DFT results

Calculations on MgSiSb2(103) surface [I-42d] with DFT (r2SCAN) (remark: may be polar) yield a specific surface energy of 0.64 J/m².
With r²SCAN+rVV10, we obtain for Ag2BiIO6(2-1-13) surface [R-3] a specific surface energy of 0.97 J/m².
With r²SCAN+rVV10, we obtain for ZnGeSb2(021) surface [P2_1/c] (remark: perhaps lowered by a distortion) a specific surface energy of 0.43 J/m².
Calculations on ZrTiCr2Ge2(101) surface [P2_1/m] with DFT (r2SCAN) yield a specific surface energy of 1.88 J/m².
With DFT (r2SCAN), we obtain for Nb6NiCu(312) surface [Pm-3] a specific surface energy of 2.42 J/m².
Calculations on Ba2GeS4(010) surface [Pnma] with DFT (r2SCAN) yield a specific surface energy of 0.34 J/m².
Calculations on MnAlSi(001) surface [Pnma] (no spin) with DFT (r2SCAN) yield a specific surface energy of 2.12 J/m².
With DFT (r2SCAN), we obtain for LiAlSe2(110) surface [I-42d] a specific surface energy of 0.55 J/m².